First-principles data

PET-OMat-S (machine-learned potential) predicts that Mo5TaV2 (I4/mmm, No. 139) has an enthalpy of formation of -0.09 eV/atom.
HSE06 gives Ga2SiSe (I-42d) an enthalpy of formation of -0.31 eV/atom.
r2SCAN+SOC gives ordered HgS0.2Se0.2Te0.6 (R3m, No. 160) (remark: doubtful: it includes the strain energy of another functional's geometry) an enthalpy of formation of -0.22 eV/atom.
vdW-DF-cx predicts that monoclinic copper germanium sulphide (Cc, No. 9) (remark: doubtful: it includes the strain energy of another functional's geometry) has an enthalpy of formation of -0.41 eV/atom. Experiment gives it a formation enthalpy of -213.7 kJ/mol (298 K, EMF).